crystal & space group & system & functional & remark & result \\
\hline
hydroxylated monoclinic ZrO2(-111), with 4.5 bridging OH per nm² & - & reaction O-H* + O-Hf(C5H5)(NMe2)2* → (O)2Hf(C5H5)(NMe2)* + HNMe2 (later ligand exchange; following O-H* + HfCp(NMe2)3 → O-Hf(C5H5)(NMe2)2* + HNMe2; the grafted Hf is bonded to two O of the surface), 1.33 nm² cell & HSE06-D3(BJ)//r2SCAN+rVV10 & not checked against measurements & reaction energy ΔEr to the isolated products 0.41 eV; best-site reaction energy, products separated 0.26 eV; reaction energy ΔE before by-product desorption, products adsorbed -0.04 eV; desorption energy of the gaseous product 0.45 eV \\
monolayer WS2 on a polar monolayer of α-In2Se3-type Ga2S3 & - & 2×2 on √3×√3 cells, rotated by 30°, the polar layer strained to fit, the polar layer's dipole towards WS2, which lies on its fourfold side & r2SCAN+rVV10 & not checked against measurements & valence band maximum relative to the vacuum above (at 0.50 of the way from Γ to K in the supercell's folded zone) -5.798 eV; wavefunction weight on layer 1 from the bottom at the valence band edge Ev 100 %; wavefunction weight on layer 2 from the bottom at the valence band edge Ev 0.00 %; conduction band minimum relative to the vacuum above (at K in the supercell's folded zone) -3.988 eV; proportion of the conduction-band-edge state localised in layer 1 from the bottom 0.00 %; proportion of the conduction-band-edge state localised in layer 2 from the bottom 100 % \\
dimerized Ge(100) slab (2×1 reconstruction, one terminal H per dimer atom) & - & band of the N-C stretch of CH3 bonded to N (mixed with the skeletal bend at Hf bonded to Ge and three N; N-C stretch of CH2 bonded to C and N; the higher in wavenumber of 2 such; one mode per cell) at the reacting site after the step Ge-H* + Hf(NEtMe)4 → Ge-Hf(NEtMe)3* + HNEtMe, simulation cell of 1.3 nm² & r2SCAN+rVV10 & the product may have lower forms & mean length of the bonds involved in the stretch 1.452 Å; Cartesian IFC between the bonded atoms in the bond direction 19.4 eV/Å²; contrib. of named motion to band 24 % \\
a-TiO₂ with a surface OH coverage of 4.1 per nm² & - & bis(ethylcyclopentadienyl)ruthenium adsorbed on a full inhibitor layer of (dimethylamino)trimethylsilane (bound by SiMe3(NMe2) + H* → SiC3H9* + C2H7N; 3.4 per nm²), supercell area of 1.46 nm² & rev-vdW-DF2//r2SCAN+rVV10 & not checked against measurements; one patch of a glass that a learned potential made & ΔE_ads for the molecularly adsorbed state (negative = stable) -0.66 eV \\
Cu(111) clean surface & - & reaction MoCl4* → MoCl3* + Cl* (further dissociation; following MoCl5 → MoCl4* + Cl*; the grafted Mo is bonded to three Cu of the surface), surface supercell of 0.88 nm² & rev-vdW-DF2//r2SCAN+rVV10 & not checked against measurements & reaction energy (ΔE_rxn) 0.43 eV \\
hydroxylated m-HfO₂(-111) with terminal and bridging OH coverages of 2.3 and 2.3 nm⁻² & - & Sn atom (in C8H25N4Sn; bonded to 4 N, and to 2 O of the surface) of reacted Sn(NMe2)4 (turned into C8H25N4Sn (with H from the slab, on Hf and O)), surface coverage 0.76 nm⁻² & HSE06 ΔSCF on r2SCAN+rVV10 geometries & not checked against measurements; other products may be lower & core-level Sn 3d5/2 binding-energy shift (relative to Sn bonded to 4 N in gaseous Sn(NMe2)4) 0.55 eV \\
rupture of the Si–O linkage of Si(OSiH₃)F₂-OSiH₃ (a molecular model of SiO₂) on attack by HF together with HCl in water & - & microsolvated by 3 additional H2O, c(preassociated etchant) = 1 mol/L, associative path & LC-ωPBE-D3(BJ)/SMD//B3LYP-D4 & this method missed its lab check & Gibbs energy of activation at 25 °C taken as the largest increase from the reactants or any preceding minimum 53.0 kJ/mol; log10 of the reaction rate per bond in 1/s from the Eyring equation at 25 °C with the preassociated etchant complex at 1 M 3.5 \\
Sc2Pt3Si2 & Pbam & r2SCAN structure, axes c < a < b & DFT-PBEsol & - & Fermi velocity averaged over the Fermi surface 3.53 ×10⁵ m/s \\
bare Mo(110) & - & C atom (in C8H13Pt; bonded to 3 C, and to Mo of the surface) of the adsorbed product of the step Pt(MeCp)Me3 → Pt(MeCp)Me2* + Me*, coverage 0.89 per nm² & r2SCAN+rVV10 & the product may have lower forms & bond length d(C-C) 1.50 Å; C(adsorbate)-Mo(surface) bond distance 2.09 Å; height h above the top non-H atom of the adsorbate-free slab 2.2 Å \\
otherwise chlorine-terminated Si(001)-2×1 surface & - & reaction SiH3CH3(g) → SiH3* + CH3* (dissociative adsorption) at the two atoms of one dimer (bare Si and bare Si), simulation cell of area 2.36 nm² & transition-state theory on HSE06-D3(BJ)//r2SCAN+rVV10 & r2SCAN+rVV10 missed its lab check on barriers; a higher saddle may lie on the way & decadic logarithm of the rate of passage over the barrier (s⁻¹ per empty site) starting from gas at 1 Torr and 400 °C -1.7; decadic logarithm of the rate of passage over the barrier (s⁻¹ per empty site) starting from gas at 1 Torr and 600 °C -0.9; decadic logarithm of the rate of passage over the barrier (s⁻¹ per empty site) starting from gas at 1 Torr and 800 °C -0.4; decadic logarithm of the rate of passage over the barrier (s⁻¹ per empty site) starting from gas at 1 Torr and 1000 °C 0.0; base-10 log of the elementary-step rate constant, in s⁻¹, from the adsorbed initial state at 400 °C 2.9; base-10 log of the elementary-step rate constant, in s⁻¹, from the adsorbed initial state at 600 °C 4.9 \\
aqueous half-reaction [Sn(OH)2(H2O)4]²⁺ + 2 e⁻ ⇌ [Sn(OH)2(H2O)] + 3 H2O & - & - & LC-ωPBE-D3(BJ)/SMD//B3LYP-D4 with no outer waters and a literature proton hydration energy & the same calculation in ωB97M-V/SMD missed its lab check; the method's mean absolute error on like measurements is 0.44 V & standard reduction potential vs. SHE 0.33 V \\
SiH₂ on amorphous SiO₂ with 4.1 OH/nm² & - & intact molecule, surface coverage 0.69 nm^-2 & r2SCAN+rVV10 & one small patch, and a learned potential made the glass; the surface is metastable, as it has a lower form; at best metastable, as a reacted form is lower in r2SCAN+rVV10 & shortest Si(adsorbate)-O(surface) bond length 1.99 Å; largest change in silicon-hydrogen bond length on adsorption -0.014 Å \\
amorphous InGaZnO4 of low density (5.24 g/cm³) & - & In atom (with a share of the trapped electrons; neighbours O at 2.16, 2.19, 2.29 and 2.33 Å; nearest metal Ga at 2.70 Å; 4.15 Å from the defect) at interstitial H (charge -1; as a hydroxyl; nearest metals In at 2.4 Å, In at 2.5 Å, Zn at 2.6 Å, Zn at 2.8 Å and Ga at 3.1 Å) & DFT (r2SCAN) & such values missed their lab check, which had only other elements; a learned potential made the glass; metals trap two of the electrons, and in HSE06 such forms are almost never as stable as charge +1; includes a lasting rearrangement of the glass & indium-115 quadrupolar coupling C_Q -290 MHz; η (EFG) 0.38 \\
Hf₀.₅Zr₀.₅O₂ (polar orthorhombic, No. 29) doped with V on 6.25% of cation sites and N on 3.12% of anion sites & - & zero stress, one Hf₁₅Zr₁₅V₂O₆₂N₂ special quasirandom structure (SQS) & r2SCAN+rVV10 & - & theoretical density 8.027 g/cm³; effective frequency of the polar phonons 301 1/cm \\
CCHCHC* → CCHCC* + H* on W(110) & - & - & harmonic transition-state theory on optB88-vdW//rev-vdW-DF2 & the same calculation in rev-vdW-DF2 missed its lab check on barriers & log10 k_fwd (s⁻¹) at 200 °C 2.7; log10 k_fwd (s⁻¹) at 300 °C 4.5; log10 k_fwd (s⁻¹) at 400 °C 5.7; log10(k_rev/s⁻¹) at 300 °C, per site at unit coverages 3.8 \\
Ruddlesden-Popper phase Ca₄Ti₃O₁₀ & - & relaxed to zero stress & DFT (LDA) & not checked against measurements; the Ruddlesden-Popper cell can't hold tilts that may lower it & energy relative to 3 perovskite CaTiO3 + 1 rock-salt CaO 161.5 meV per formula unit \\
the gas-phase dissociative electron attachment e⁻ + SiH3SiH → Si(SiH3) + H⁻ & - & - & B2GP-PLYP-D3(BJ)//ωB97X-D3(BJ) & not checked against measurements & thermodynamic threshold energy at 0 K 2.59 eV \\
two-atom system of uncharged S and Sc in free space & - & lowest-energy state found, zero impact parameter, as a function of c.m. collision energy & scalar-relativistic ωB97M-V & not checked against measurements & distance of closest approach at 1000 eV 0.4532 Å; distance of closest approach at 3000 eV 0.295 Å \\
Co_i in a-SiCN:H ([H] = 39 at.%) & - & q = +2, EF = Eg/2 above the VBM, average of the lowest-energy sites of all cells & PBEsol on r2SCAN geometries & not checked against measurements; the glass is a bond-switching model; the glass settled further in some cells & solution energy relative to bulk Co 4.52 eV; formation energy with μ_Co set to the energy of an isolated Co atom -1.30 eV \\
GaAu & Pnma, orthorhombic & at the r2SCAN equilibrium geometry, lattice constants ordered b < a < c & PBEsol + Boltzmann transport with a constant mean free path & the same calculation in r2SCAN missed its lab check; so anisotropic that a polycrystal's value can lie far from the mean & Hall carrier density at 295 K from the absolute value of the average Hall coefficient 77.5 ×10²² cm⁻³; Hall mobility μH at 295 K per nanometer of mean free path 0.0611 cm² V⁻¹ s⁻¹ \\
amorphous HfO₂ MIM capacitor with Pt(111) electrodes & - & model's 25 Hf atoms bonded to seven O in the amorphous HfO2 in a stack & PBEsol on r2SCAN geometries & atoms' shifts narrowly missed their lab check; one small model of the interface; the stack has a lower, rebuilt form; the shift's zero is unsure by a few tenths of an eV; the frozen core made Hf's shifts 21% too large in test molecules & avg. initial-state Hf 4f BE shift vs. the mean BE in a-HfO₂, 3–5.5 Å from the metal -0.06 eV; lowest initial-state Hf 4f chemical shift referenced to the mean peak position in amorphous HfO₂ between 3 and 5.5 Å from the metal -0.74 eV; maximum initial-state ΔEB(Hf 4f) relative to the mean EB at 3–5.5 Å from the metal in amorphous HfO₂ 0.63 eV \\
the gas-phase dissociative electron attachment e⁻ + 4-NCC6H4NH2 → C6H6N (SMILES Nc1cc[c]cc1) + CN⁻ & - & parent molecule: 4-aminobenzonitrile & B2GP-PLYP-D3(BJ)//ωB97X-D3(BJ) & not checked against measurements & thermodynamic threshold energy at 0 K 2.15 eV \\
Ru(10-11): H₂* → 2 H* & - & - & rev-vdW-DF2 & it probably has a faster way to split & breaking H–H bond length in the transition state 1.07 Å; magnitude of the imaginary vibrational wavenumber at the saddle point, slab kept rigid 612 1/cm; q_Bader(ads) at the TS -0.12 e; ZPE correction to Ea,fwd -0.07 eV \\
gas-phase dissociative ionization e⁻ + SiMe(NC4H8) → Si(NC4H8)⁺ + CH3 + 2 e⁻ & - & ligand: pyrrolidino & B2GP-PLYP-D3(BJ)//ωB97X-D3(BJ) & not checked against measurements & thermodynamic threshold energy at 0 K 9.20 eV \\
GaN in the flat-layer P6_3/mmc-type hexagonal structure (planarity imposed), 8.33% of cation sites occupied by Lu & - & on a wurtzite-phase (0001) template at +3% epitaxial strain, single quasirandom Ga₄₄Lu₄N₄₈ supercell & DFT (r2SCAN) & not checked against measurements & energy relative to the wurtzite film 378.1 meV per formula unit \\
Rh_6 cluster on the clean GaN(10-10) surface & - & lowest total energy among the structures sampled, no cluster-surface reaction & r2SCAN+rVV10 & this method missed its lab check; a larger cell may hold a lower, longer shape; the flat form isn't level & energy per atom to break the cluster up completely into isolated adatoms on the surface 1.14 eV; E_(N−1) + E1 − EN (adsorbed clusters and isolated adatom) 1.48 eV; per-atom energy with the bulk metal as zero 1.50 eV; mean adsorption energy per atom relative to free atoms (positive = exothermic) 4.28 eV; energy required to break up into separate 4- and 2-atom clusters on the surface 1.94 eV; energy required to break up into separate 3- and 3-atom clusters on the surface 2.14 eV \\
reactant adduct in the vapor-phase ligand-exchange step Si(CH₃)₄ + AlCl₃ → SiCl(CH₃)₃ + Al(CH₃)Cl₂ & - & multiplicity: singlet & ωB97M-V//ωB97X-D3(BJ) & not checked against measurements & relative enthalpy at 298 K (vs. separated reactants) -35.4 kJ/mol \\
two-atom system of uncharged B and Cl in free space & - & lowest-energy state found, zero impact parameter, as a function of c.m. collision energy & scalar-relativistic CCSD(T) & not checked against measurements & distance of closest approach at 1 eV 1.246 Å; distance of closest approach at 3 eV 1.202 Å; distance of closest approach at 10 eV 1.098 Å; distance of closest approach at 30 eV 0.941 Å; distance of closest approach at 100 eV 0.705 Å; distance of closest approach at 300 eV 0.470 Å \\
tetragonal P42/nmc Hf₀.₅Zr₀.₅O₂ with Ga substituting 12.5% of the cation sites and charge-compensating vacancies on 3.12% of the O sites & - & epitaxially strained to the (111) plane of the polar phase at -2% biaxial strain, in its own lowest-energy orientation, single Hf₁₄Zr₁₄Ga₄O₆₂ SQS & DFT-PBEsol & the same calculation in r2SCAN+rVV10 missed its lab check; the tetragonal cell is distorted, and is tetragonal only on average; linear only in small fields & ⟨ε^S⟩, static relative permittivity 26.3; static ε^S33 in the film frame, fourfold axis at ~55° to the film normal 26.5; lowest principal static dielectric constant at constant strain 24.5; intermediate principal value of the clamped static dielectric tensor 25.6; largest principal static dielectric constant at fixed strain 28.8 \\
O vacancy in the vicinity of the a-In₃GaZn₂O₈/a-HfO₂ interface & - & a-In₃GaZn₂O₈ side, 2.5 Å from interface 1, local coordination 3 In + 1 Zn, Fermi level at the valence band maximum of a-In₃GaZn₂O₈, O₂ molecule reference & DFT (r2SCAN) & one site in one model; not checked against measurements & formation energy, charge state +1 2.38 eV; formation energy, charge state 0 3.67 eV \\
hydroxylated α-Al₂O₃(0001) (15.3 bridging OH/nm²) & - & Al atom (in C2H6Al; bonded to 2 C, and to 2 O of the surface) of the adsorbed product of the step O-H* + AlMe3 → O-AlMe2* + CH4, surface coverage 0.73 nm⁻² & r2SCAN ΔSCF on r2SCAN+rVV10 geometries & its lab check passed, but had no case like this; the product may have lower forms & Al 2p3/2 binding energy shift relative to the substrate peak -0.66 eV; initial-state contribution to the Al 2p3/2 core-level shift relative to the substrate peak -0.87 eV; final-state (screening) contribution to the Al 2p3/2 binding energy shift from the substrate line 0.21 eV \\
sublimation Ti2(C4H11N)4(NtBu)2Cl4(s) → Ti2(C4H11N)4(NtBu)2Cl4(g) (C4H11N has SMILES CC(C)(C)N) & - & molecular crystal in the P21/c structure, primitive cell of 2 formula units & r2SCAN+rVV10//rev-vdW-DF2 & the same calculation in rev-vdW-DF2 missed its lab check on differences between like compounds & energy of sublimation in the static-lattice approximation 221.0 kJ/mol; Δ_subH at 298 K (approximated by static Δ_subE − 2RT) 216.0 kJ/mol \\